Compound, Symmetry, lab value, Theory, Theoretical band gap [eV]
BiSBr, P3m1, "BiSBr (SbSI type, Pnma): band gap = 1.88 eV", HSE, 2.3
Sr2MgAl2 intermetallic, Immm, -, r²SCAN, 0.0
Ra2PbF6 (radium lead fluoride), Imm2, -, HSE, 6.4
NaBaBi intermetallic, Pnma, -, HSE06+D3, 1.1